Calculations on loss of N(CH3)2 from surface-bound Al(CH2CHCH2)(N(CH3)2), giving Al(CH2CHCH2)* + N(CH3)2*, on Al/Ir-terminated IrAl(110) with r²SCAN+rVV10//rev-vdW-DF2 (remark: the same calculation in rev-vdW-DF2 missed its lab check) yield an activation energy from the adsorbed reactant of 1.12 eV.
Calculations on vacancy-mediated migration of cobalt in Ti2AlC (space group P63/mmc, #194) (occupying the Al lattice site, associated with a missing Al atom) with r2SCAN (remark: not checked against measurements; a lower path may be missing; activation energies built on it missed their lab check) yield an Em in the (001) plane of 0.93 eV and a highest saddle-point energy for solute jumps, relative to the most stable solute–vacancy pair of 0.47 eV.
With r²SCAN+rVV10, we obtain for a surface Ru atom (bonded to 9 Ru, and to Si of the adsorbate; 1.2 Å below the adsorbate-free surface's top heavy atom) beside intact adsorbed SiCl2 on Ru(0001), with a quarter layer of O in hcp hollows (2×2) (coverage 0.99 per nm²) (remark: a bond of the surface opens) a lower end of the Ru–Ru bond-length range of 2.55 Å, a d_max(Ru–Ru) of 2.84 Å and a Ru–Si bond length to the adsorbate of 2.32 Å.
Calculations on an O atom (bonded to 1 Ga and 3 Zn; 2.83 Å from the defect) at an O vacancy (charge +2; the missing O was bonded to 1 In and 3 Zn; nearest metals Zn at 1.9 Å, Zn at 2.1 Å, In at 2.2 Å, Zn at 2.5 Å and Zn at 3.6 Å) in amorphous In-Ga-Zn oxide (In:Ga:Zn = 1:1:4) with r2SCAN (remark: not checked against measurements; a learned potential made the glass; without the cell's charged background, about 0.2 eV higher per unit of positive charge; with the core hole its sign may differ) yield an initial-state O 1s binding energy relative to the average for oxygen in the defect-free film of 0.56 eV and an initial-state ΔBE(O 1s) vs. the same atom without the defect of 0.47 eV.